Calculated properties

transition-state theory on r²SCAN+rVV10 run on amorphous SiO2 terminated by -OSi(CH₃)₃ at 2.1 nm⁻² and -OH at 2.1 nm⁻², etch step (*O)3Si(OH) + HF(g) + H2O(g) → (*O)2SiF(OH) + *OH + H2O(g) (HF breaking the Si-O back bond, with H2O as the proton's relay), at the silicon atom originally bound to oxygen at 1.60, 1.61, 1.62 and 1.65 Å, with the 1.61 Å bond being cleaved, 1.45 nm² slab model (remark: this method missed its lab check on barriers; a higher saddle may lie on the way; a lower path may exist; one patch of a glass that a learned potential made; one site of one small amorphous model; the products lie above the transition state) finished: log10 of the rate constant in s⁻¹ for reaction from the adsorbed state at 25 °C = -12.1, log10 of the rate constant in s⁻¹ for reaction from the adsorbed state at 250 °C = -1.2, log10 of the rate constant in s⁻¹ for reaction from the adsorbed state at 600 °C = 4.7